With r2SCAN, we obtain for La2Mo3O12 in C2/c, No. 15 a separation between the self-trapped electron level and the bottom of the conduction band of 1.87 eV and an EST (electron) of 0.85 eV.
With r2SCAN, we obtain for scheelite-type BaMoO4 in I41/a a separation between the self-trapped electron level and the bottom of the conduction band of 1.96 eV and an EST (electron) of 0.88 eV.
With r2SCAN+rVV10, we obtain for smirnite (Bi2O2(TeO3)) a separation between the self-trapped electron level and the bottom of the conduction band of 0.76 eV, an EST (electron) of 0.02 eV and a self-trapping energy EST of an electron polaron on a metal or metalloid atom of 0.02 eV.
With r2SCAN, we obtain for Hf7ZrO16 in I-4m2 a separation between the self-trapped electron level and the bottom of the conduction band of 1.82 eV, an EST (electron) of 0.77 eV and a depth of the small electron polaron state localised on zirconium of 1.82 eV.
With r2SCAN, we obtain for m-LaNbO4 a separation between the self-trapped electron level and the bottom of the conduction band of 1.70 eV, an EST (electron) of 0.70 eV and a depth of the small electron polaron state localised on niobium of 1.70 eV.
With r2SCAN, we obtain for SrCaLaBiO6 in Pc a separation between the self-trapped electron level and the bottom of the conduction band of 1.97 eV, an EST (electron) of 0.84 eV and a depth of the small electron polaron state localised on bismuth of 1.97 eV.
With r2SCAN, we obtain for ZrO2 in P42/nmc a separation between the self-trapped electron level and the bottom of the conduction band of 0.91 eV, an EST (electron) of 0.13 eV and a self-trapping energy EST of an electron polaron on a metal or metalloid atom of 0.13 eV.
Calculations on YVO4 in I41/amd with r2SCAN yield a separation between the self-trapped electron level and the bottom of the conduction band of 1.28 eV and an EST (electron) of 0.39 eV.